Simulation summary

At the r2SCAN level, Y$_6$Pd$_{16}$Si$_7$ (space group Fm-3m, #225) shows a total magnetic moment per atom of 0.00 Bohr magnetons per atom.
According to r2SCAN+U+rVV10, Ca2Ni3O8 (space group R-3m) has a total magnetic moment per atom of 0.00 Bohr magnetons per atom.
According to r2SCAN, Mg$_2$NiRh (space group Fm-3m, #225) has a total magnetic moment per atom of 0.00 Bohr magnetons per atom.
According to r2SCAN, Ca$_4$Pt (space group P4/nbm, #125) has a total magnetic moment per atom of 0.00 Bohr magnetons per atom.
At the r2SCAN level, KHf$_3$Ti$_6$Sn$_2$Bi$_3$ (space group C2/m, #12) shows a total magnetic moment per atom of 0.00 Bohr magnetons per atom.
According to r2SCAN, Sc$_3$O$_4$F (space group Pnma, #62) has a total magnetic moment per atom of 0.00 Bohr magnetons per atom.
At the r2SCAN level, Heusler Ru$_2$TaGa shows a total magnetic moment per atom of 0.00 Bohr magnetons per atom.
According to r2SCAN, MoO3 (space group Pcca) has a total magnetic moment per atom of 0.00 Bohr magnetons per atom.
According to LDA, ScTiPd$_2$Sn$_2$ (space group P-4m2, #115) has a total magnetic moment per atom of 0.00 Bohr magnetons per atom.
At the r2SCAN level, Lu7InCr12O48 (space group C2) shows a total magnetic moment per atom of 0.00 Bohr magnetons per atom.
At the r2SCAN level, Rb4KCuO3 (space group Immm) shows a total magnetic moment per atom of 0.00 Bohr magnetons per atom.
At the r2SCAN level, La2Tl (space group Pnma) shows a total magnetic moment per atom of 0.33 Bohr magnetons per atom.
According to r2SCAN, Ba$_2$La$_5$As$_3$S$_4$ (space group R-3m, #166) has a total magnetic moment per atom of 0.00 Bohr magnetons per atom.
At the HSEsol level, TlAu8In7Se16 (space group P-4) shows a total magnetic moment per atom of 0.00 Bohr magnetons per atom.
According to HSE06+D3, SrIn$_2$P$_2$ (space group R-3m, #166) has a total magnetic moment per atom of 0.00 Bohr magnetons per atom.
At the r2SCAN level, Pt3Cu4Be16Ge (space group R3m) shows a total magnetic moment per atom of 0.00 Bohr magnetons per atom.